Formula & Symmetry & Theory & Remark & ΔH$_{mix}$ relative to CaSnO$_2$ (P4mm) and GeSnO$_2$ (P4mm) [meV/atom] \\
\hline
CaGe$_2$Sn$_3$O$_6$ & Cm & MACE-MPA-0 (machine-learned potential) & doubtful: the cell and its end members may not have kept one structure & -38.48 \\